DFT results

We ran r2SCAN ΔSCF on r2SCAN+rVV10 geometries on an F atom (bonded to C; F-C 1.34 Å; one of 3 alike) of intact adsorbed hexafluoroacetylacetone (enol) on surface-hydroxylated m-HfO₂(001) (7.6 OH_br/nm²) (coverage 0.95 per nm²) (remark: its lab check passed, but had no case like this; at best metastable, as a reacted form is lower) and found that its F 1s core-level binding energy (CLBE, from the surface's pre-adsorption vacuum level, aligned to one measured peak) is 693.14 eV.